{"compound": "amorphous InGaZnO4 of low density (4.75 g/cm³)", "system": "O atom (bonded to 1 In and 2 Ga; to 1 In, 2 Ga and 1 Zn without the defect; 2.70 Å from the defect) at interstitial H (charge +1; as a hydroxyl; nearest metals Ga at 2.3 Å, Ga at 2.6 Å, In at 2.7 Å, Ga at 2.9 Å and Ga at 3.1 Å)", "method": "LAK on r2SCAN geometries", "remark": "such values missed their lab check; a learned potential made the glass; includes a lasting rearrangement of the glass", "¹⁷O quadrupolar coupling constant C_Q [MHz]": 4.33}